Task: estimate the MACE-MPA-0 (machine-learned potential) result for CaCu2As2 [P-3m1] (remark: without LO-TO splitting).
Answer: top optical phonon 187 cm-1

Task: estimate the BEEF-vdW result for ZnGa3 [P-6m2] (on the lattice of ZnAl3).
Answer: density of states within about 0.2 eV of the Fermi level 0.355 states/eV per atom, mean Fermi velocity 11.91 10⁵ m/s, Drude plasma energy (mean over directions) 11.80 eV, Drude plasma energy (in the basal plane) 12.34 eV, Drude plasma energy (along c) 10.65 eV and resistivity times mean free path, ρλ (mean over directions) 5.732 10⁻¹⁶ Ω m²

Q: What does HSE12 give for HfNb3C2N2 [Pmmm]?
A: The calculated band gap is 0.0 eV.

Task: estimate the r²SCAN+D3(BJ) result for K4H3F [I4/mmm].
Answer: volume 21 Å³/atom

Q: What does DFT-LDA give for trigonal In2Ga2S3Te [#156]?
A: The bulk modulus is 33 GPa.

Q: What does PET-MAD-S 1.6 (machine-learned potential) give for CuSiP2 [I-42d]?
A: The bulk modulus is 93 GPa.

Q: What does GGA-PBEsol give for monoclinic LuInF4 [#15]?
A: The static permittivity is 17.

Q: What does HSE give for InGa3P3As [P3m1]?
A: The calculated smallest direct gap is 1.458 eV.

Task: estimate the r²SCAN+SOC result for triclinic Cd8S2Te3Se3 [#1].
Answer: calculated band gap 1.0 eV

Q: What does GGA-PBEsol give for hexagonal SrCaAs2 [#187]?
A: The calculated band gap is 0.0 eV.

Task: estimate the DFT-LDA result for CsScS2 [P63/mmc] (at 6 GPa).
Answer: calculated smallest direct gap 2.115 eV

Q: What does HSE give for tetragonal CuAuCdSiTe4 [#82]?
A: The mean electron mass is 0.08 m_e.

Task: estimate the r²SCAN result for tetragonal YCoSi [#129].
Answer: net moment 0.1 μB/atom

Task: estimate the r²SCAN+SOC result for trigonal WTiC [#164].
Answer: volume 13 Å³/atom

Q: What does HSE give for tetragonal Mo2Co2PtNi [#123] (in the Fe2Co2PtNi lattice) (remark: without LO-TO splitting)?
A: The top optical phonon is 304 cm-1.

Q: What does GGA-PBEsol give for monoclinic Ag3Si [#12]?
A: The density of states within about 0.4 eV of the Fermi level is 0.329 states/eV per atom and the highest zone-centre vibration of the computed cell is 247.7 cm⁻¹.